r²SCAN predicts that the (11-20) facet of Y3Rh2AgIn3 (space group P-62m) (In termination above 2 Y) has a workfunction of 3.41 eV.
r²SCAN predicts that the (111) facet of V2MoFe (space group Fm-3m) (V termination above Mo) has a workfunction of 3.79 eV.
r²SCAN predicts that the (10-11) surface of TlMo6O17 (space group P-3m1) (ending in Mo over O) has a workfunction of 5.67 eV.
r²SCAN gives the (110) facet of V5Sb4 (space group I4/m) (Sb termination above V) a workfunction of 4.57 eV.